When the (130) surface of BaSr2ZnO4 (Cmcm) (ending in half a plane of Zn over Ba) is calculated with r2SCAN meta-GGA, the Zn surface-atom displacement along the outward normal, referenced to the slab center is -0.34 Å.
When a Cr substitutional on Ga in rhombohedral ZnInGaO₄ (No. 160) is calculated with r2SCAN with HSE06 band edges, the no-phonon line energy for hole trapping by the defect in charge state 0 is 1.96 eV, the relaxation energy E_rel (hole capture, initial charge 0) is 0.96 eV, the average phonon energy for hole capture in charge state 0 is 67 meV, the HR factor S, lower limit (h⁺ capture, charge state 0) is 14.4, the classical barrier for nonradiative hole capture in charge state 0 is 0.26 eV and the PL peak position for radiative hole capture by the 0 charge state is 1.00 eV.
We ran r2SCAN+rVV10 on the (001) facet of orthorhombic Y₂CoC (No. 71) (Y-terminated, with CoC beneath) and found that its Y surface-atom displacement along the outward normal, referenced to the slab center is -0.04 Å.
We ran r2SCAN+rVV10 on cubic In₈As₇P (No. 216) and found that its E_f is -0.36 eV per atom.